First-principles data

PBEsol gives NiSi (MnP prototype), (111) twin boundary, O interstitial (solute coverage of one atom per 1.14 nm²) (remark: not checked against measurements) a segregation energy from its most stable form, which pushes one Ni off its site into an interstice, in bulk NiSi (negative if bound) (most stable site) of -1.68 eV.